Computed values

H2* → 2 H* on SiCl-precovered Mo(321) (5.4 SiCl/nm²), A = 1.11 nm² / harmonic transition-state theory on r2SCAN+rVV10//rev-vdW-DF2 (remark: the same calculation in rev-vdW-DF2 missed its lab check on clean surfaces' barriers; an adsorbed state may be short-lived; the layer is metastable) / log10 kb (s⁻¹ per site, unit coverages) at 300 °C 4.1